Simulation summary

Calculations on Fe4SrCsAs4 [C2/m] with SevenNet-l3i5 (machine-learned potential) yield a bulk modulus B_0 of 64 GPa.
With DFT (LDA), we obtain for InBPAs [P3m1] a bulk modulus B_0 of 87 GPa.
Calculations on NbHf3N4 [Pm-3m] (lattice fixed to that of Ti3NbN4) with DFT (PBE) yield a bulk modulus B_0 of 494 GPa.
With MACE-MPA-0 (machine-learned potential), we obtain for SnTi2Sr3O9 [P-3m1] a bulk modulus B_0 of 161 GPa.